Relaxed structures from a DFT study of interstitial C at the Si core of the 90° Shockley partial in SiC (F-43m)

They can include metastable forms and reference structures, such as a clean host or a free molecule. Learned potentials proposed many of the starting structures, and made any amorphous part.

The defect in the dipole's cell (C289Si288), relaxed in r2SCAN:
577
Lattice="15.0888 -15.1411 0.0158 16.9147 15.1411 -0.0209 0 0 12.3218" pbc="T T T"
C 12.056 -10.411 0.011
Si 13.838 -9.775 0.01
Si 19.156 -9.758 0.008
C 8.44 -7.887 0.016
C 13.821 -7.879 0.011
C 19.14 -7.881 0.009
Si 15.606 -7.254 0.01
Si 20.907 -7.26 0.008
Si 10.232 -7.23 0.013
C 15.639 -5.363 0.012
C 20.926 -5.386 0.012
C 10.252 -5.31 0.011
Si 22.697 -4.787 0.026
Si 6.588 -4.707 0.008
Si 12.071 -4.698 0.019
Si 17.428 -4.738 0.009
C 22.75 -2.902 0.027
C 27.842 -2.913 0.006
C 12.162 -2.803 0.033
C 17.533 -2.848 0.007
Si 14.016 -2.189 0.019
C 2.588 -0.32 0.002
C 14.302 -0.307 0.017
Si 6.031 0.342 -0.002
Si 16.1 0.324 0
C 16.289 2.213 0.003
C 27.272 2.159 0.004
Si 18.088 2.84 -0.002
Si 29.047 2.833 -0.008
Si 12.853 2.919 0.002
C 18.157 4.731 0.003
C 23.551 4.677 0.028
C 12.881 4.782 0.008
Si 19.952 5.349 0.006
Si 25.353 5.328 0.003
Si 14.64 5.387 0.005
C 19.963 7.246 0.002
C 9.34 7.25 0
C 14.637 7.261 0.007
Si 11.105 7.86 0.022
Si 16.399 7.888 0
Si 21.751 7.877 0.006
C 11.079 9.721 0.049
C 16.354 9.773 -0.006
C 21.718 9.777 -0.007
Si 12.824 10.36 0.006
Si 18.116 10.402 -0.011
Si 10.968 0.53 0.097
Si 23.548 2.753 0.065
Si 24.52 -2.322 0.171
C 25.056 -0.499 0.605
Si 8.895 0.586 1.04
C 26.59 -0.491 1.315
C 8.487 2.356 1.435
C 13.056 -12.934 1.544
Si 14.82 -12.297 1.547
C 14.741 -10.406 1.548
C 20.045 -10.396 1.539
Si 16.51 -9.776 1.548
C 16.492 -7.888 1.548
C 21.779 -7.894 1.547
Si 18.263 -7.259 1.549
C 18.29 -5.376 1.549
C 7.522 -5.328 1.545
Si 9.322 -4.64 1.529
C 20.147 -2.874 1.544
C 3.777 -2.849 1.54
C 9.309 -2.686 1.509
Si 5.551 -2.208 1.545
Si 16.69 -2.206 1.546
C 22.172 -0.385 1.492
C 5.241 -0.313 1.534
C 16.939 -0.32 1.534
Si 3.446 0.318 1.53
Si 18.764 0.307 1.503
Si 30.174 0.313 1.508
C 3.274 2.213 1.526
C 13.664 2.237 1.548
C 18.965 2.194 1.532
Si 20.798 2.798 1.535
Si 5.01 2.866 1.516
Si 15.438 2.855 1.545
Si 10.237 2.979 1.523
C 15.502 4.741 1.546
C 20.846 4.7 1.544
C 26.245 4.666 1.539
C 10.234 4.819 1.539
Si 6.707 5.387 1.518
Si 12.003 5.399 1.548
Si 17.278 5.365 1.543
C 22.658 7.234 1.548
C 17.285 7.254 1.541
Si 13.75 7.881 1.549
Si 19.062 7.877 1.54
C 13.71 9.755 1.549
C 19.019 9.769 1.532
Si 15.458 10.397 1.535
Si 20.794 10.399 1.532
C 15.364 12.281 1.521
Si 17.102 12.927 1.518
C 16.888 14.82 1.512
Si 11.131 -9.799 1.553
C 11.125 -7.879 1.552
Si 23.547 -7.293 1.555
Si 7.535 -7.246 1.556
Si 12.924 -7.246 1.553
C 23.54 -5.446 1.563
C 12.955 -5.342 1.557
Si 20.064 -4.759 1.551
Si 25.288 -4.835 1.627
Si 14.763 -4.726 1.553
C 14.868 -2.833 1.558
Si 21.922 -2.275 1.557
Si 26.962 -2.327 1.555
Si 11.27 -2.107 1.561
C 11.749 -0.254 1.598
Si 13.502 0.347 1.566
Si 26.272 2.728 1.551
Si 22.653 5.318 1.567
C 11.992 7.257 1.559
C 25.26 -2.993 1.716
C 24.387 2.105 1.657
Si 23.92 0.231 1.87
C 9.193 -0.092 2.753
C 29.278 -0.334 3.008
Si 21.342 0.265 3.021
Si 27.402 0.266 2.962
Si 6.062 0.367 3.044
Si 7.623 2.902 3.006
C 15.725 -12.931 3.085
Si 17.478 -12.298 3.084
C 12.052 -10.419 3.089
C 17.403 -10.412 3.085
Si 13.835 -9.78 3.087
Si 19.159 -9.777 3.081
C 8.436 -7.89 3.096
C 13.821 -7.883 3.089
C 19.136 -7.902 3.086
Si 15.606 -7.257 3.088
Si 20.897 -7.282 3.085
Si 10.225 -7.222 3.087
C 15.64 -5.366 3.089
C 20.902 -5.423 3.089
C 10.235 -5.287 3.078
Si 22.667 -4.848 3.096
Si 6.581 -4.724 3.084
Si 12.06 -4.687 3.092
Si 17.427 -4.74 3.087
C 22.673 -3.022 3.092
C 6.504 -2.853 3.074
C 17.531 -2.852 3.085
C 27.845 -2.9 3.102
C 12.134 -2.784 3.104
Si 2.853 -2.216 3.081
Si 14.005 -2.182 3.097
Si 19.322 -2.228 3.081
Si 8.33 -2.129 3.083
C 2.627 -0.322 3.077
C 14.293 -0.299 3.118
C 19.548 -0.34 3.06
Si 0.827 0.317 3.067
Si 16.105 0.325 3.091
Si 10.882 0.424 3.106
C 5.896 2.247 3.05
C 16.292 2.211 3.083
C 21.662 2.151 3.098
C 27.247 2.165 3.064
C 11.056 2.301 3.073
Si 18.091 2.835 3.077
Si 29.036 2.822 3.059
Si 12.819 2.888 3.083
C 18.158 4.726 3.081
C 23.546 4.675 3.129
C 7.598 4.768 3.053
C 12.864 4.761 3.089
Si 19.951 5.342 3.084
Si 25.352 5.325 3.087
Si 9.352 5.403 3.078
Si 14.631 5.376 3.086
C 19.959 7.238 3.08
C 9.339 7.254 3.087
C 14.632 7.254 3.088
Si 11.108 7.853 3.105
Si 16.396 7.884 3.082
Si 21.746 7.868 3.084
C 11.088 9.704 3.132
C 16.352 9.77 3.077
C 21.71 9.763 3.073
Si 12.824 10.362 3.096
Si 18.114 10.399 3.072
C 18.013 12.288 3.061
Si 14.462 12.918 3.054
C 7.749 -0.375 3.209
Si 23.536 2.754 3.186
Si 24.354 -2.348 3.269
C 23.844 -0.515 3.733
C 22.305 -0.505 4.407
C 26.733 -0.379 4.547
C 13.044 -12.937 4.619
Si 14.816 -12.301 4.622
C 14.738 -10.41 4.627
C 20.051 -10.398 4.619
Si 11.149 -9.776 4.629
Si 16.509 -9.779 4.624
C 11.134 -7.866 4.624
C 16.489 -7.892 4.627
C 21.782 -7.892 4.624
Si 18.26 -7.263 4.624
Si 23.548 -7.283 4.642
Si 7.536 -7.244 4.638
Si 12.929 -7.241 4.626
C 18.285 -5.383 4.627
C 23.542 -5.429 4.648
C 7.527 -5.322 4.629
C 12.959 -5.342 4.624
Si 20.058 -4.772 4.626
Si 14.766 -4.726 4.627
Si 9.332 -4.647 4.622
C 20.133 -2.898 4.624
C 3.788 -2.848 4.623
C 14.874 -2.837 4.627
C 9.337 -2.696 4.622
Si 21.904 -2.331 4.614
Si 26.957 -2.27 4.632
Si 5.563 -2.201 4.607
Si 16.691 -2.206 4.624
Si 11.253 -2.127 4.643
C 5.269 -0.303 4.609
C 16.94 -0.32 4.625
Si 3.474 0.319 4.611
Si 18.744 0.311 4.606
Si 30.155 0.31 4.567
Si 8.448 0.508 4.579
C 3.285 2.213 4.606
C 13.65 2.235 4.629
C 18.953 2.2 4.62
C 8.474 2.328 4.587
Si 20.779 2.813 4.623
Si 26.342 2.808 4.637
Si 5.021 2.864 4.598
Si 10.239 2.942 4.614
Si 15.434 2.851 4.623
C 15.499 4.739 4.626
C 20.84 4.711 4.629
C 26.281 4.711 4.622
C 10.228 4.793 4.62
Si 6.712 5.386 4.596
Si 11.999 5.388 4.632
Si 17.278 5.363 4.622
C 11.99 7.249 4.643
C 22.657 7.244 4.631
C 17.286 7.253 4.622
Si 13.75 7.875 4.63
Si 19.064 7.876 4.62
C 13.713 9.747 4.63
C 19.023 9.77 4.614
Si 15.459 10.398 4.616
Si 20.799 10.4 4.611
C 15.365 12.287 4.601
Si 17.106 12.929 4.598
C 16.891 14.822 4.577
Si 25.298 -4.824 4.687
C 25.275 -2.973 4.741
C 11.573 -0.242 4.705
Si 13.442 0.355 4.656
C 24.561 2.14 4.741
Si 22.647 5.331 4.65
Si 24.988 0.259 4.953
Si 8.32 -2.15 6.143
C 7.881 -0.286 6.139
C 19.636 -0.342 6.105
C 29.361 -0.337 6.121
Si 0.829 0.319 6.146
Si 21.515 0.256 6.05
Si 27.568 0.266 6.079
C 5.898 2.245 6.143
C 21.694 2.153 6.14
Si 7.603 2.944 6.135
C 7.59 4.793 6.139
C 18.026 12.298 6.144
Si 14.468 12.91 6.141
C 15.724 -12.929 6.161
Si 17.477 -12.294 6.158
C 12.056 -10.41 6.17
C 17.405 -10.406 6.162
Si 13.838 -9.775 6.168
Si 19.16 -9.761 6.154
C 8.44 -7.885 6.179
C 13.82 -7.878 6.168
C 19.142 -7.883 6.161
Si 15.606 -7.255 6.167
Si 20.908 -7.261 6.163
Si 10.233 -7.232 6.164
C 15.639 -5.363 6.169
C 20.926 -5.387 6.169
C 10.255 -5.313 6.151
Si 22.697 -4.787 6.186
Si 6.595 -4.703 6.169
Si 12.075 -4.702 6.162
Si 17.428 -4.738 6.166
C 22.75 -2.902 6.187
C 27.842 -2.913 6.168
C 6.523 -2.807 6.165
C 12.17 -2.808 6.158
C 17.533 -2.848 6.164
Si 2.872 -2.206 6.165
Si 14.02 -2.191 6.165
Si 19.333 -2.225 6.156
C 2.651 -0.314 6.162
C 14.297 -0.308 6.168
Si 16.098 0.324 6.156
Si 6.084 0.354 6.156
C 16.287 2.213 6.164
C 27.272 2.16 6.165
C 11.091 2.37 6.172
Si 18.087 2.841 6.159
Si 23.548 2.753 6.227
Si 29.048 2.833 6.151
Si 12.844 2.913 6.172
C 18.158 4.732 6.164
C 23.551 4.678 6.191
C 12.877 4.777 6.173
Si 25.353 5.33 6.166
Si 9.353 5.4 6.159
Si 14.638 5.385 6.168
Si 19.953 5.351 6.167
C 19.965 7.249 6.163
C 9.342 7.25 6.165
C 14.638 7.261 6.17
Si 11.106 7.86 6.186
Si 16.401 7.89 6.163
Si 21.754 7.881 6.167
C 11.079 9.721 6.212
C 16.359 9.776 6.158
C 21.725 9.784 6.156
Si 12.825 10.36 6.168
Si 18.122 10.407 6.153
Si 24.519 -2.322 6.332
Si 10.934 0.529 6.329
C 25.056 -0.499 6.766
C 26.59 -0.49 7.475
Si 8.849 0.532 7.457
C 9.41 -2.734 7.64
C 13.059 -12.932 7.702
Si 14.823 -12.295 7.703
C 14.743 -10.405 7.706
C 20.04 -10.374 7.689
Si 11.132 -9.798 7.712
Si 16.512 -9.775 7.704
C 11.126 -7.879 7.709
C 16.492 -7.887 7.706
C 21.777 -7.881 7.703
Si 18.263 -7.259 7.704
Si 23.546 -7.288 7.716
Si 7.543 -7.233 7.721
Si 12.926 -7.247 7.71
C 18.289 -5.375 7.706
C 23.54 -5.442 7.724
C 7.545 -5.299 7.709
C 12.956 -5.344 7.71
Si 20.064 -4.757 7.709
Si 9.362 -4.661 7.683
Si 14.764 -4.727 7.71
C 20.145 -2.873 7.704
C 3.822 -2.818 7.712
C 14.87 -2.833 7.711
Si 21.921 -2.274 7.717
Si 26.962 -2.326 7.715
Si 16.692 -2.206 7.703
Si 5.606 -2.149 7.721
Si 11.336 -2.147 7.699
C 22.172 -0.384 7.652
C 5.343 -0.261 7.748
C 16.943 -0.319 7.689
Si 3.491 0.338 7.707
Si 13.516 0.334 7.727
Si 18.766 0.308 7.662
Si 30.179 0.314 7.663
C 3.272 2.223 7.686
C 13.661 2.226 7.71
C 18.968 2.197 7.692
C 8.468 2.342 7.661
Si 26.273 2.728 7.712
Si 20.801 2.802 7.696
Si 4.994 2.897 7.673
Si 15.438 2.853 7.707
Si 10.22 2.967 7.704
C 15.502 4.74 7.708
C 20.85 4.707 7.705
C 26.246 4.667 7.7
C 10.229 4.811 7.71
Si 22.657 5.326 7.729
Si 6.702 5.405 7.676
Si 11.999 5.393 7.713
Si 17.281 5.369 7.704
C 22.666 7.249 7.71
C 11.991 7.253 7.722
C 17.291 7.26 7.703
Si 13.75 7.879 7.711
Si 19.071 7.889 7.701
C 13.712 9.755 7.711
C 19.037 9.785 7.696
Si 15.46 10.398 7.697
Si 20.817 10.426 7.694
C 15.368 12.284 7.682
Si 17.107 12.93 7.679
C 16.898 14.823 7.663
Si 25.289 -4.833 7.789
C 11.771 -0.295 7.765
C 24.388 2.106 7.818
C 25.26 -2.991 7.877
Si 23.92 0.232 8.031
C 9.134 -0.273 9.128
Si 27.403 0.267 9.12
C 15.72 -12.927 9.243
Si 17.471 -12.29 9.246
C 12.053 -10.416 9.249
C 17.4 -10.406 9.245
Si 13.837 -9.778 9.247
Si 19.154 -9.766 9.241
C 13.82 -7.881 9.25
C 19.133 -7.893 9.245
Si 15.606 -7.256 9.248
Si 20.894 -7.273 9.245
C 20.901 -5.417 9.249
C 10.251 -5.299 9.244
Si 17.427 -4.74 9.248
C 17.528 -2.851 9.246
C 6.643 -2.669 9.249
Si 2.861 -2.202 9.241
Si 19.321 -2.227 9.242
Si 8.605 -2.101 9.211
C 2.624 -0.31 9.228
C 19.548 -0.339 9.221
C 29.279 -0.333 9.163
Si 0.824 0.322 9.219
Si 16.118 0.324 9.25
Si 21.342 0.266 9.182
C 11.033 2.247 9.233
C 16.299 2.213 9.243
C 27.248 2.165 9.224
C 5.835 2.349 9.226
Si 18.097 2.84 9.237
Si 29.037 2.823 9.218
Si 12.807 2.863 9.246
Si 7.586 2.962 9.194
C 18.165 4.734 9.241
C 7.584 4.812 9.213
Si 25.354 5.328 9.247
Si 9.347 5.411 9.242
Si 14.626 5.368 9.247
Si 19.961 5.356 9.244
C 14.63 7.249 9.249
C 9.339 7.262 9.248
C 19.977 7.262 9.241
Si 16.397 7.884 9.243
Si 21.771 7.902 9.246
C 16.356 9.771 9.237
C 21.759 9.826 9.235
Si 18.12 10.405 9.233
C 18.02 12.294 9.22
Si 14.461 12.919 9.213
C 8.441 -7.885 9.258
Si 10.233 -7.227 9.25
C 15.639 -5.364 9.25
Si 22.666 -4.844 9.256
Si 12.074 -4.698 9.256
Si 6.649 -4.64 9.254
C 22.673 -3.019 9.253
C 27.844 -2.899 9.262
C 12.161 -2.8 9.268
Si 14.022 -2.187 9.259
C 14.316 -0.304 9.275
Si 10.902 0.355 9.278
C 21.663 2.154 9.259
Si 23.537 2.756 9.347
C 12.855 4.743 9.25
C 23.549 4.679 9.29
Si 11.108 7.855 9.267
C 11.088 9.706 9.293
Si 12.824 10.363 9.256
Si 24.353 -2.346 9.43
Si 6.025 0.497 9.358
C 23.843 -0.514 9.894
Si 8.109 0.516 10.438
C 22.305 -0.504 10.568
C 26.735 -0.378 10.706
Si 30.15 0.311 10.723
C 8.45 2.329 10.721
C 16.88 14.823 10.729
C 13.041 -12.936 10.78
Si 14.813 -12.3 10.784
C 14.737 -10.408 10.788
C 20.035 -10.369 10.792
Si 11.15 -9.776 10.792
Si 16.508 -9.777 10.788
C 11.136 -7.865 10.791
C 16.488 -7.89 10.79
C 21.777 -7.874 10.786
Si 18.26 -7.262 10.788
Si 23.546 -7.277 10.802
Si 7.542 -7.235 10.798
Si 12.931 -7.24 10.792
C 18.285 -5.382 10.79
C 23.541 -5.424 10.809
C 7.544 -5.304 10.794
C 12.96 -5.342 10.796
Si 20.058 -4.771 10.789
Si 25.298 -4.822 10.847
Si 9.356 -4.656 10.798
Si 14.767 -4.726 10.794
C 20.132 -2.897 10.786
C 3.796 -2.837 10.776
C 14.874 -2.836 10.798
C 9.395 -2.726 10.808
Si 21.903 -2.33 10.776
Si 26.957 -2.269 10.792
Si 5.564 -2.153 10.778
Si 16.692 -2.205 10.79
Si 11.295 -2.144 10.828
C 5.162 -0.287 10.812
C 16.944 -0.32 10.789
Si 3.415 0.327 10.79
Si 13.468 0.344 10.812
Si 18.746 0.312 10.768
C 3.259 2.223 10.776
C 13.658 2.229 10.786
C 18.956 2.202 10.781
Si 20.781 2.816 10.784
Si 26.343 2.808 10.797
Si 4.984 2.902 10.777
Si 10.209 2.917 10.767
Si 15.439 2.851 10.782
C 15.502 4.738 10.785
C 20.843 4.716 10.789
C 26.282 4.711 10.782
C 10.222 4.78 10.774
Si 22.65 5.337 10.81
Si 6.699 5.41 10.759
Si 11.991 5.38 10.792
Si 17.281 5.365 10.782
C 11.988 7.244 10.802
C 17.289 7.255 10.782
C 22.663 7.254 10.791
Si 13.748 7.872 10.79
Si 19.069 7.883 10.781
C 13.712 9.745 10.789
C 19.03 9.776 10.772
Si 15.457 10.397 10.775
Si 20.808 10.416 10.772
C 15.362 12.287 10.759
Si 17.1 12.93 10.755
C 25.275 -2.971 10.902
C 11.634 -0.264 10.853
C 24.562 2.141 10.901
Si 24.989 0.259 11.114
C 7.808 -0.277 12.143
Si 21.515 0.256 12.212
Si 27.568 0.265 12.241
C 15.713 -12.929 12.326
Si 17.466 -12.292 12.329
C 17.4 -10.404 12.329
C 6.503 -2.816 12.315
Si 2.851 -2.209 12.319
Si 19.333 -2.225 12.319
Si 8.292 -2.13 12.282
C 19.636 -0.342 12.268
C 29.361 -0.337 12.283
Si 0.799 0.317 12.31
C 5.886 2.244 12.297
C 21.694 2.153 12.3
C 11.109 2.379 12.312
Si 7.593 2.954 12.259
C 7.581 4.803 12.288
Si 9.349 5.399 12.311
C 18.012 12.29 12.298
Si 14.467 12.91 12.301
